First-principles data

Crystal  Symmetry  System  Functional  Remark  Result
corundum-type rhodium sesquioxide  -  platinum substitutional on rhodium, 1 in every 16 substituted  PBEsol  -  length of lattice vector a 5.137 Å; unit-cell edge length c 13.85 Å; average distance from the impurity site to the 6 nearest atoms 2.070 Å; atomic volume change ΔΩ/Ω0 0.809 %
InGa2As3  Imm2  -  SevenNet-l3i5 (machine-learned potential)  -  atomic volume 25.7 Å3/atom
SnSb2Te4  R-3m  neutral tellurium-on-tin antisite defect, 28-atom host supercell  rev-vdW-DF2  doubtful  total magnetic moment per cell 0.276 μB; maximum site-projected spin moment 0.056 μB
B3NP2  Imm2  neutral B-on-P antisite, 30-atom cell, from the pure elements  MACE-MPA-0 (machine-learned potential)  -  formation energy 1.86 eV